Computed values

* ordered Mg0.25Cd0.75Te in P-4m2: PET-OMat-S (machine-learned potential) elastic constant C44 17.77 GPa, Poisson's ratio (Hill average) 0.337, longitudinal speed of sound in a polycrystal 3.200 km/s, transverse speed of sound in a polycrystal 1.587 km/s, elastic Debye temperature 160.8 K
* Al3In3As2Sb4 in P3m1: SG4 bulk modulus 53 GPa